aqueous Ge-Si scission with OH⁻ as the etching species (GeF3-SiH3 cluster for SiGe) (associative pathway, 3 additional explicit waters, etchant concentration 1 mol/L) was studied in ωB97M-V/C-PCM//B3LYP-D4 (remark: this method missed its lab check; ωB97M-V's barriers for Ge and SiGe are far above those from measured etch rates), where its ΔG‡ at 25 °C (maximum rise in G from the reactants or any prior minimum) equals 148.5 kJ mol⁻¹ and its lg(k/s⁻¹) per bond from Eyring theory at 25 °C and c(etchant) = 1 mol/L equals -13.2.
the aqueous cleavage of the Zn-O bond of Zn(OH)(H2O)2-OSn(OH)3 (a cluster model of an oxide of In, Ga, Zn or Sn, such as IGZO or ITO) by F⁻ (1 M etchant, 3 more waters treated explicitly, bond from the metal to the incoming group forms first) was studied in ωB97M-V/SMD//B3LYP-D4 (remark: this method missed its lab check; the metal has fewer neighbors than in many solids, so may react far more easily than its film; the metal may hold too few waters; ωB97M-V's barriers on metals are below measured ones; forms with a further bridge, which can be much lower, were left out), where its ΔG‡ at 25 °C (maximum rise in G from the reactants or any prior minimum) equals 38.5 kJ mol⁻¹ and its lg(k/s⁻¹) per bond from Eyring theory at 25 °C and c(etchant) = 1 mol/L equals 6.1.
Within LC-ωPBE-D3(BJ)/SMD//B3LYP-D4, the aqueous cleavage of the Si-N bond of Si(OH)2-NH in the ring Si(OH)2NH(SiH2NH) (a cluster model of silicon nitride) by HF with H3O⁺ (3 further explicit waters, etchant at 1 mol/L, its parts already together, associative path) (remark: this method missed its lab check; ωB97M-V's Si-N barriers are far below those from measured etch rates) is found to have a free energy of activation ΔG_act (25 °C, max. rise from reactants or any prior minimum, even off-path) of 15.3 kJ mol⁻¹ and a per-bond log10 TST rate (rate in s⁻¹) for 1 M preassociated etchant at T = 25 °C of 10.1.
the aqueous oxidation of the Si-Si bond of SiH2-SiH2 in the ring SiH2(SiH2)3 (a cluster model of amorphous silicon) by HO2⁻ (extra explicit H2O: 3, etchant: 1 mol/L, reaction type: multistep oxidation) was studied in ωB97M-V/SMD//B3LYP-D4 (remark: this method missed its lab check), where its free energy of activation ΔG_act (25 °C, max. rise from reactants or any prior minimum, even off-path) equals 40.1 kJ mol⁻¹, its lg(k/s⁻¹) per bond from Eyring theory at 25 °C and c(etchant) = 1 mol/L equals 5.8 and its per-bond log_10(k_TST/L mol⁻¹ s⁻¹) at 25 °C in the dilute limit equals 8.2.
Within LC-ωPBE-D3(BJ)/SMD//B3LYP-D4, Ge-H bond cleavage in GeH(SiH3)F-H (SiGe cluster model) by aqueous HF2⁻ (associative pathway, 3 additional explicit waters, etchant concentration 1 mol/L) (remark: this method missed its lab check; ωB97M-V's barriers for Ge and SiGe are far above those from measured etch rates) is found to have a ΔG‡ at 25 °C (maximum rise in G from the reactants or any prior minimum) of 126.5 kJ mol⁻¹ and a lg(k/s⁻¹) per bond from Eyring theory at 25 °C and c(etchant) = 1 mol/L of -9.4.
water-induced Si–O bond scission in aqueous Si(OSiH3)2(OCH3)-OSiH3 (a molecular model of SiO2) (associative pathway in pure water, 3 extra explicit H2O) was studied in r²SCAN-D4/SMD//B3LYP-D4 (remark: this method missed its lab check), where its ΔG‡ at 25 °C (maximum rise in G from the reactants or any prior minimum) equals 72.7 kJ mol⁻¹ and its log₁₀(k_TST/s⁻¹) per bond (pure H₂O, 25 °C) equals 0.1.
water-induced Y–O bond scission in aqueous Y(OH)F(H2O)-OY(OH)2(H2O) (a molecular model of Y2O3) (hydrolysis in pure water, 3 additional explicit water molecules) was studied in ωB97M-V/SMD//B3LYP-D4 (remark: this method missed its lab check; the metal has fewer neighbors than in many solids, so may react far more easily than its film; the metal may hold too few waters; ωB97M-V's barriers on metals are below measured ones; forms with a further bridge, which can be much lower, were left out), where its ΔG‡ at 25 °C (maximum rise in G from the reactants or any prior minimum) equals 48.0 kJ mol⁻¹ and its log₁₀(k_TST/s⁻¹) per bond (pure H₂O, 25 °C) equals 4.4.
the aqueous cleavage of the Ge-Ge bond of GeH2(GeH3)-GeH3 (a cluster model of germanium) by water (helped by HF) (3 further explicit waters, etchant at 1 mol/L, an alternative to the lowest path found, direct path with no adduct) was studied in PBE0-D3(BJ)/SMD//B3LYP-D4 (remark: this method missed its lab check; rough, as a constrained structure stands in for a saddle; ωB97M-V's barriers for Ge and SiGe are far above those from measured etch rates), where its ΔG‡ at 25 °C (maximum rise in G from the reactants or any prior minimum) equals 180.4 kJ mol⁻¹.
aqueous B-N scission with HF2⁻ as the etching species (B(OH)2-NHSiH3 cluster for SiBN) (3 extra explicit H2O, [etchant] = 1 M, associative alternative to the lowest pathway found) was studied in ωB97M-V/C-PCM//B3LYP-D4 (remark: this method missed its lab check), where its ΔG‡ at 25 °C (maximum rise in G from the reactants or any prior minimum) equals 94.2 kJ mol⁻¹.
Within r²SCAN-D4/SMD//B3LYP-D4, Si–C bond cleavage by aqueous NH2O⁻ in the low-k organosilicate cluster model Si(OSiH3)3-CH3 (associative pathway, 3 additional explicit waters, etchant concentration 1 mol/L) (remark: this method missed its lab check; B3LYP-D4 and ωB97M-V disagree, so the saddle may be misplaced) is found to have a ΔG‡ at 25 °C (maximum rise in G from the reactants or any prior minimum) of 114.0 kJ mol⁻¹ and a lg(k/s⁻¹) per bond from Eyring theory at 25 °C and c(etchant) = 1 mol/L of -7.2.
the aqueous cleavage of the Si-Si bond of Si(SiH3)2(OH)-SiH3 (a cluster model of silicon) by F⁻ (1 further explicit water, etchant at 1 mol/L, associative path) was studied in DLPNO-CCSD(T)/CBS//B3LYP-D4 plus ωB97M-V/SMD solvation (remark: this method missed its lab check; B3LYP-D4 and ωB97M-V disagree, so the saddle may be misplaced; with so few waters the separated reactants lie too high, so the etchant seems too reactive), where its ΔG‡ at 25 °C (maximum rise in G from the reactants or any prior minimum) equals 39.6 kJ mol⁻¹ and its lg(k/s⁻¹) per bond from Eyring theory at 25 °C and c(etchant) = 1 mol/L equals 5.9.
Within ωB97M-V/SMD//B3LYP-D4, the oxidative attack of H2O2 on the Ge–Si bond of the GeH(SiH3)F–SiH3 cluster model of SiGe in water (extra explicit H2O: 3, etchant: 1 mol/L, path: alternative to lowest found, mechanism: multistep oxidation) (remark: this method missed its lab check; ωB97M-V's barriers for Ge and SiGe are far above those from measured etch rates) is found to have a ΔG‡ at 25 °C (maximum rise in G from the reactants or any prior minimum) of 102.3 kJ mol⁻¹.